According to DFT-HSE06, a thin (110)-oriented layer of Au8Ag (about 12 Å thick ({100} on the underlying cubic axes), with Pd for the outermost Au) has a density of states within about 0.2 eV of the Fermi level of 0.331 states/eV per atom. At the r2SCANh level, a neutral O vacancy in PbVAsO6 (P312) (27-atom cell) shows a theoretical gap between filled and empty levels of 1.376 eV, a net spin moment of the cell of 2 μB and a largest spin moment on one atom of 0.978 μB. At the rVV10 level, a neutral Li interstitial in ZrW2MoS8 (Cm) (24-atom cell) (remark: doubtful: the cells may differ in a second way, such as a distortion that only some of them made, so their differences needn't come from the stated change) shows a density of states within about 0.4 eV of the Fermi level of 0.252 states/eV per atom. According to DFT-PBEsol, ordered RbLiZn0.5Cd0.5Se2 (C222) has a mean electron effective mass of 0.18 m_e.